Computed values

At the LAK on r²SCAN geometries level, an O atom (bonded to 1 In, 1 Ga and 1 Zn; 2.58 Å from the defect) at an O vacancy holding one H (charge +1; as H on metal; the missing O was bonded to 2 In and 1 Ga; nearest metals Ga at 1.8 Å, In at 2.3 Å, In at 2.4 Å, Ga at 3.3 Å and Zn at 3.4 Å) in amorphous InGaZnO4 of low density (4.75 g/cm³) (remark: such values missed their lab check; a learned potential made the glass) shows a ¹⁷O QCC (C_Q) of 4.94 MHz.